chromium(III) chloride (CrCl3) (R-3c), on the lattice of MoCl3
functional: DFT-r2SCAN
remark: without LO-TO splitting
top zone-centre optical mode: 310 cm-1

Nb2MoAl (P42/mmc)
functional: DFT-PBEsol
volume: 16 Å³/atom

Nb2Pt (I4/mcm)
functional: DFT (LDA)
remark: doubtful: it includes the strain energy of another functional's geometry
formation energy: -0.4 eV per atom

Mg2Zn3Te5 (I-4m2)
functional: DFT-HSE06
theoretical band-gap energy: 2.5 eV